Simulation summary

Crystal, Case, Method, Bi 6p character of the added electron's orbital in the geometry-optimised anion [%], RMS radius of the excess-electron orbital in the relaxed anion [Å]
gaseous BiMe, name: methylbismuth, ωB97M-V//ωB97X-D3(BJ), 97, 2.1